DFT results

Formula  Case  Functional  Remark  Result
As dangling bond (backed by two Ga) with S in place of the As near the interface of Al2O3 on As-terminated GaAs(001)  0.7 Å below the upper Al2O3/As-terminated GaAs(001) interface (interface 1), in the GaAs  HSE06  one site in one model; this method missed its lab check  isotropic As-75 hyperfine coupling constant of the atom with the largest spin density, charge state +1 102.6 MHz
an In vacancy near the interface of Al2O3 on cation-terminated In0.5Ga0.5As(001)  3.3 Å into the In0.5Ga0.5As from interface 2, the lower cation-terminated (001) face of In0.5Ga0.5As against Al2O3, at a site bonded to 4 As  HSE06  one site in one model; the defect moves or rebonds away from this site; this method missed its lab check  isotropic As-75 hyperfine coupling constant of the atom with the largest spin density, charge state +2 348.8 MHz